| crystal | symmetry | system | experiment | theory | theoretical minimum vertical band gap [eV] |
|---|---|---|---|---|---|
| ZrS2 | - | sheet, +2% biaxial strain in its plane | - | PBE0@PBE | 3.563 |
| 10H-ZnS | - | uniaxially strained by -1.5% along [11-20] | unstrained ZnS (β, F-43m): band gap = 3.6 eV (0 K) | PBE0@PBE | 4.053 |
| AsTaF8 | Cmmm | - | - | r2SCAN+rVV10 | 3.073 |
| α-CsPbI₃ | - | - | - | GW (G₀W₀@LDA) | 1.982 |